{"formula": "Hg3Zn4S7", "sg": "I-4m2", "case": "neutral S vacancy (site 3 of 4), 28-atom cell, from the pure elements", "xc": "hybrid DFT (HSE06)", "remark": "doubtful: it includes the strain energy of another functional's geometry", "defect formation energy [eV]": 2.01}
{"formula": "La3ScN2O3", "sg": "No. 8", "xc": "DFT (PBEsol)", "electron effective mass [mₑ]": 1.12}
{"formula": "LaAsS", "sg": "No. 62", "case": "P atom occupying a S lattice site (P_S), site fraction 1/8", "xc": "r²SCAN+D3(BJ)-ATM", "total spin magnetic moment of the cell [Bohr magnetons]": 1, "highest spin magnetic moment among all atomic sites [Bohr magnetons]": 0.475}
{"formula": "CsICl6", "sg": "No. 166", "xc": "hybrid DFT (HSE06)", "median photon energy of the optical transitions [eV]": 5.825}
{"formula": "infinite-layer SrCuO2", "xc": "DFT (LDA)", "near-Fermi-level density of states (DOS, window half-width ≈ 0.4 eV) [states/eV per atom]": 0.242}
{"formula": "TaNb2Al", "sg": "No. 123", "xc": "BLYP", "near-Fermi-level density of states (DOS, window half-width ≈ 0.4 eV) [states/eV per atom]": 0.731}
{"formula": "BaTiO3", "sg": "C2/m", "xc": "hybrid DFT (HSE06)", "calculated energy gap [eV]": 5.42, "experiment": "BaTiO3 (tetragonal, P4mm): band gap 3.2 eV (approximate)"}
{"formula": "CrIr5(110) surface", "sg": "No. 38", "case": "thickness t = 3.4 Å", "xc": "PET-OMat-S (machine-learned potential)", "specific surface energy [J/m^2]": 2.79}
{"formula": "Sr2PtZn(100) surface", "sg": "No. 11", "case": "thickness t = 17.3 Å", "xc": "hybrid DFT (HSE06)", "near-Fermi-level density of states (DOS, window half-width ≈ 0.2 eV) [states/eV per atom]": 0.432}
{"formula": "LuWO4Cl", "sg": "No. 2", "case": "Te atom occupying a Cl lattice site (Te_Cl), site fraction 1/4", "xc": "TM", "total spin magnetic moment of the cell [Bohr magnetons]": 1, "highest spin magnetic moment among all atomic sites [Bohr magnetons]": 0.452}
{"formula": "RhPSe(001) surface", "sg": "No. 198", "case": "thickness t = 11.6 Å", "xc": "HSE12", "E_vac − E_CBM [eV]": 4.69}
{"formula": "La2PtSe", "sg": "P63/mmc", "case": "(11-20) surface, 8.2 Å film", "xc": "DFT (PBEsol)", "specific surface energy [J/m^2]": 0.93}
{"formula": "C15 TiCo2", "sg": "Fd-3m", "case": "Be substituting for Co, 25% Be", "xc": "DFT (r2SCAN)", "unit-cell edge length a [angstrom]": 6.519, "⟨dNN⟩ (dopant site, 6-fold coordination) [angstrom]": 2.225, "per-atom volume change ΔV/V0 [%]": -3.384}
{"formula": "WMoCrC3(11-20) surface", "sg": "No. 156", "case": "thickness t = 7.1 Å", "xc": "DFT (r2SCAN)", "specific surface energy [J/m^2]": 3.58}
{"formula": "TiZr2TaSe8", "sg": "No. 12", "case": "As atom occupying a Se lattice site (As_Se) (site 1 of 4), site fraction 1/16", "xc": "MS1", "near-Fermi-level density of states (DOS, window half-width ≈ 0.4 eV) [states/eV per atom]": 0.297}
{"formula": "NbV2Ga2", "sg": "No. 127", "xc": "DFT (PBEsol)", "unit-cell edge length a [angstrom]": 6.750, "c lattice constant [angstrom]": 3.208}